Simulation summary

Formula	Space group	Functional	Formation energy per atom [eV/atom]
PtSnO<sub>4</sub>	No. 10	r²SCAN	-1.22